Computed values

According to r²SCAN+U, the (010) surface plane of triclinic CoO6V2 (terminated by 3 O over V, from the bulk band edges) has an electron affinity of 5.59 eV.

At the r²SCAN+rVV10 level, the (10-1) surface plane of C16H16I2O14Zn2 (C2) (terminated by O (out of HO) over O (out of HO), 2 H, C (out of COI), OI (out of COI), H (out of HO), H (out of HO) and CH, from the bulk band edges) shows an electron affinity of 3.48 eV.